amorphous SiO2 with 4.1 OH per nm², TaCl5 adsorbed on a full inhibitor layer of (dimethylamino)trimethylsilane (bound by SiMe3(NMe2) + H* → SiC3H9* + C2H7N; 2.8 per nm²), less one molecule per cell,, 1.45 nm² cell by transition-state theory on ωB97M-V//r²SCAN+rVV10 (remark: not checked against measurements; one patch of a glass that a learned potential made; the slab has a lower form; with estimated vibrations) -> Arrhenius parameter Ea of molecular desorption at 400 °C 0.96 eV, decadic logarithm of the molecular desorption rate constant in s⁻¹ at 250 °C 8.2, decadic logarithm of the molecular desorption rate constant in s⁻¹ at 400 °C 10.3, decadic logarithm of the molecular desorption rate constant in s⁻¹ at 550 °C 11.6
bare W(110), WCl5 adsorbed on a full inhibitor layer of (dimethylamino)trimethylsilane (bound by SiMe3(NMe2) → SiC5H14N* + ½ H2; 2.0 per nm²), less one molecule per cell,, 1.48 nm² cell by transition-state theory on r²SCAN+rVV10 (remark: not checked against measurements; with estimated vibrations) -> Arrhenius parameter Ea of molecular desorption at 400 °C 6.57 eV, base-10 logarithm of the Arrhenius A factor for non-dissociative desorption in s⁻¹ at 400 °C 17.6, decadic logarithm of the molecular desorption rate constant in s⁻¹ at 250 °C -45.8, decadic logarithm of the molecular desorption rate constant in s⁻¹ at 400 °C -31.6, decadic logarithm of the molecular desorption rate constant in s⁻¹ at 550 °C -22.7
amorphous Si₃N₄ film surface with NH₂ and NH site densities of 4.3 and 4.3 nm⁻², respectively, diethyl disulfide adsorbed, A = 1.16 nm² per cell by transition-state theory on r²SCAN+rVV10 (remark: not checked against measurements; one patch of a glass that a learned potential made; the slab has a lower form) -> Arrhenius parameter Ea of molecular desorption at 250 °C 0.62 eV, base-10 logarithm of the Arrhenius A factor for non-dissociative desorption in s⁻¹ at 250 °C 17.0, decadic logarithm of the molecular desorption rate constant in s⁻¹ at 150 °C 9.6, decadic logarithm of the molecular desorption rate constant in s⁻¹ at 250 °C 11.1, decadic logarithm of the molecular desorption rate constant in s⁻¹ at 350 °C 12.0, decadic logarithm of the molecular desorption rate constant in s⁻¹ at 450 °C 12.7
clean Cu(111) surface, (cyclopentadienyl)tris(dimethylamido)hafnium adsorbed on a full inhibitor layer of ethanol (bound by EtOH → C2H5O* + ½ H2; 4.7 per nm²), less one molecule per cell,, A = 1.48 nm² per cell by transition-state theory on r²SCAN+rVV10 (remark: not checked against measurements; the inhibitors move aside, over an unknown barrier; with estimated vibrations) -> Arrhenius parameter Ea of molecular desorption at 250 °C 0.77 eV, base-10 logarithm of the Arrhenius A factor for non-dissociative desorption in s⁻¹ at 250 °C 19.1, decadic logarithm of the molecular desorption rate constant in s⁻¹ at 150 °C 9.9, decadic logarithm of the molecular desorption rate constant in s⁻¹ at 250 °C 11.7, decadic logarithm of the molecular desorption rate constant in s⁻¹ at 350 °C 12.9
amorphous Al₂O₃ surface with an OH density of 7.2 nm⁻², acetylacetone (enol) adsorbed, A = 1.11 nm² per cell by transition-state theory on HSE06-D3(BJ)//r²SCAN+rVV10 (remark: not checked against measurements; one patch of a glass that a learned potential made; the slab has a lower form) -> Arrhenius parameter Ea of molecular desorption at 250 °C 1.27 eV, decadic logarithm of the molecular desorption rate constant in s⁻¹ at 150 °C 3.7, decadic logarithm of the molecular desorption rate constant in s⁻¹ at 250 °C 6.6, decadic logarithm of the molecular desorption rate constant in s⁻¹ at 350 °C 8.5, decadic logarithm of the molecular desorption rate constant in s⁻¹ at 450 °C 9.9
clean (100) surface of TiN, (1-ethyl-1,4-cyclohexadiene)(ethylbenzene)ruthenium adsorbed, A = 1.16 nm² per cell by transition-state theory on optB88-vdW//r²SCAN+rVV10 (remark: not checked against measurements; a lower, reacted state exists; crowded by its periodic images) -> Arrhenius parameter Ea of molecular desorption at 250 °C 1.24 eV, decadic logarithm of the molecular desorption rate constant in s⁻¹ at 150 °C 3.4, decadic logarithm of the molecular desorption rate constant in s⁻¹ at 250 °C 6.2, decadic logarithm of the molecular desorption rate constant in s⁻¹ at 350 °C 8.1, decadic logarithm of the molecular desorption rate constant in s⁻¹ at 450 °C 9.5
clean Ru(0001) surface, tetrakis(dimethylamido)hafnium adsorbed on a full inhibitor layer of (dimethylamino)trimethylsilane (bound by SiMe3(NMe2) → SiC5H14N* + ½ H2; 1.9 per nm²), less one molecule per cell,, A = 1.57 nm² per cell by transition-state theory on rev-vdW-DF2//r²SCAN+rVV10 (remark: not checked against measurements; with estimated vibrations) -> Arrhenius parameter Ea of molecular desorption at 250 °C 1.67 eV, decadic logarithm of the molecular desorption rate constant in s⁻¹ at 150 °C 3.7, decadic logarithm of the molecular desorption rate constant in s⁻¹ at 250 °C 7.5, decadic logarithm of the molecular desorption rate constant in s⁻¹ at 350 °C 10.1
amorphous HfO2 with 6.7 OH per nm², (cyclopentadienyl)tris(dimethylamido)hafnium adsorbed on a full inhibitor layer of trimethoxy(propyl)silane (bound by Si(nPr)(OMe)3 + H* → SiC5H13O2* + CH4O; 2.5 per nm²), less one molecule per cell,, 1.19 nm² cell by transition-state theory on rev-vdW-DF2//r²SCAN+rVV10 (remark: not checked against measurements; one patch of a glass that a learned potential made; with estimated vibrations) -> Arrhenius parameter Ea of molecular desorption at 250 °C 0.81 eV, decadic logarithm of the molecular desorption rate constant in s⁻¹ at 150 °C 9.4, decadic logarithm of the molecular desorption rate constant in s⁻¹ at 250 °C 11.3, decadic logarithm of the molecular desorption rate constant in s⁻¹ at 350 °C 12.5
clean Mo(110) surface, bis(cyclopentadienyl)dihydridomolybdenum adsorbed on a full inhibitor layer of (dimethylamino)trimethylsilane (bound by SiMe3(NMe2) → SiC5H14N* + ½ H2; 2.0 per nm²), less one molecule per cell,, A = 1.54 nm² per cell by transition-state theory on optB88-vdW//r²SCAN+rVV10 (remark: not checked against measurements; with estimated vibrations) -> Arrhenius parameter Ea of molecular desorption at 250 °C 2.73 eV, decadic logarithm of the molecular desorption rate constant in s⁻¹ at 150 °C -14.1, decadic logarithm of the molecular desorption rate constant in s⁻¹ at 250 °C -7.8, decadic logarithm of the molecular desorption rate constant in s⁻¹ at 350 °C -3.6
amorphous Ta₂O₅ surface with an OH density of 4.7 nm⁻², H2 adsorbed on a full inhibitor layer of acetic acid (bound by AcOH + OH* → C2H3O2* + H2O; 3.9 per nm²), A = 1.27 nm² per cell by transition-state theory on HSE06-D3(BJ)//r²SCAN+rVV10 (remark: r2SCAN+rVV10 missed its lab check on layers' densities and losses; one patch of a glass that a learned potential made; the reference surface relaxed to a lower form; the slab has a lower form) -> Arrhenius parameter Ea of molecular desorption at 250 °C 0.02 eV, decadic logarithm of the molecular desorption rate constant in s⁻¹ at 150 °C 12.6, decadic logarithm of the molecular desorption rate constant in s⁻¹ at 250 °C 12.7, decadic logarithm of the molecular desorption rate constant in s⁻¹ at 350 °C 12.7, decadic logarithm of the molecular desorption rate constant in s⁻¹ at 450 °C 12.7